| formula | symmetry | method | result |
|---|---|---|---|
| Y₂Ru₂Ga | Immm | r²SCAN | ⟨V_Bader⟩(Y) 15.7 Å^3; ⟨V_Bader⟩(Ru) 24.9 Å^3; ⟨V_Bader⟩(Ga) 18.8 Å^3 |
| Zn₂B₂O₅ | P-1 | r²SCAN | ⟨V_Bader⟩(Zn) 9.0 Å^3; ⟨V_Bader⟩(B) 1.5 Å^3; ⟨V_Bader⟩(O) 13.2 Å^3 |